First-principles data

Within ωB97X-D3(BJ), gaseous RuO(OH)2⁻ (doublet, anion of: dihydroxooxoruthenium) is found to have a ZPVE of 0.806 eV, an ω_min (harmonic) of 177 cm^-1 and a highest harmonic frequency ω_max of 3820 cm^-1.
The reaction OH(surface) + HCl(g) → Cl(surface) + H2O(g) on β-Si3N4(0001) (6.0 OH/nm², 6.0 NH/nm²) after Cl substitution of 4.0 OH/nm² (surface unit cell of 1.50 nm²) was studied in RPBE//r²SCAN+rVV10 (remark: not checked against measurements; the starting surface has a lower form), where its average ΔE of reaction over the coverage range from zero to the present coverage equals 0.24 eV and its average reaction energy from 2.0 per nm² to this coverage equals 0.25 eV.